crystal, system, method, result
product complex of the gas-phase silylation Ni(tmeda)Cl2 + SiH4 → Ni(tmeda)(SiH3)Cl + HCl, triplet; tmeda: tetramethylethylenediamine, ωB97X-D3(BJ), entropy relative to the separated reactants at 298 K and 1 bar -125.3 J/(mol K); sum of Hirshfeld charges on the atoms of the first reactant 0.16 e; spin density summed over the first reactant's atoms 1.85
an intermediate of the gas-phase protolysis Ir(hfac)(CO)2 + N2H4 → Ir(NH2NH)(CO)2 + Hhfac, "singlet, whose only reacting bonds are the old H-N and the new Ir-N; Hhfac: hexafluoroacetylacetone (enol), hfac: hexafluoroacetylacetonate", ωB97X-D3(BJ), entropy relative to the separated reactants at 298 K and 1 bar -148.6 J/(mol K); sum of Hirshfeld charges on the atoms of the first reactant -0.43 e